Compound  Space group  Case  Theory  Remark  Result
PtPdGe2  Pmc21  (010) surface, 18.8 Å film  PBE  -  surface energy 1.5 J/m2
Na$_{5}$C$_{3}$N$_{6}$  Im$\bar{3}$m, #229  -  PBE  -  a 7.264 Å
CdRbBr$_{3}$  Pm$\bar{3}$m, #221  -  r2SCAN  -  electron effective mass 0.19 m₀
(10$\bar{1}$1) trigonal Te surface  -  17.9 Å film  PBEsol  -  average nearest-neighbor distance ⟨d$_{NN}$⟩ 2.825 Å; vertical distance between the film's topmost and bottommost nuclei 18.45 Å; shortest interatomic contact 2.648 Å
thiospinel Cr$_{2}$MnS$_{4}$  -  neutral vacant manganese site, 28-atom cell  PBE  not the ground state  average outward movement of the atoms coordinating the defect site 0.008 Å; displacement d$_{max}$ of the most displaced host atom 0.084 Å
TiTaAg3Al3  Pmm2  neutral Al-on-Ti antisite, 32-atom cell  PBEsol  -  average outward movement of the atoms coordinating the defect site -0.009 Å; displacement d$_{max}$ of the most displaced host atom 0.251 Å
marcasite-type RuAs2  Pnnm  (100) surface, 11.0 Å film  PET-OMat-S (machine-learned potential)  -  surface energy 1.8 J/m2
Mg3ZnSn2O8  R-3m  -  MACE-MPA-0 (machine-learned potential)  -  bulk elastic modulus 150 GPa
orthorhombic NiSi  Pnma, #62  gallium atom occupying a silicon lattice site, under -0.5% of biaxial strain in the (001) plane, 25% Ga  WC  -  near-Fermi-level density of states (DOS, window half-width ≈ 0.4 eV) 0.265 states/eV per atom
Zn4SSeTe2  P3m1  neutral Zn vacancy (next to 3 S and 1 Te), 32-atom cell  r2SCAN  -  average outward movement of the atoms coordinating the defect site -0.018 Å; displacement d$_{max}$ of the most displaced host atom 0.241 Å
(010) ZnCd$_{3}$S$_{2}$Se$_{2}$ surface  Cm, #8  10.3 Å film  PBEsol  -  conduction band minimum below the vacuum level 4.2 eV
ZnGeN$_{2}$  R3m, #160  -  SevenNet-l3i5 (machine-learned potential)  -  bulk elastic modulus 157 GPa